{"formula": "c-BN", "case": "nearest-neighbor C_N–Mg_B pair, charge -1, spin 1/2, about C3v symmetry, nucleus: B with 4 N at 1.54 to 1.57 Å, 3.73 Å from the atom with the most spin, mean of 3 alike", "xc": "PBEsol on HSE06 geometries", "isotropic ¹¹B hyperfine coupling a [MHz]": 6.39, "axial ¹¹B hyperfine coupling b (A∥ = a + 2b) [MHz]": 1.43, "quadrupole coupling eQVzz/h of ¹¹B [MHz]": -0.19, "net spin on the atom (in its Voronoi cell) [electrons]": 0.009}